Within r²SCAN, Na5Li3HfO6 (R3) (remark: doubtful: it includes the strain energy of another functional's geometry) is found to have a mixing energy relative to Li8HfO6 and Na8HfO6 in the R-3 structure of 6.130 meV atom⁻¹.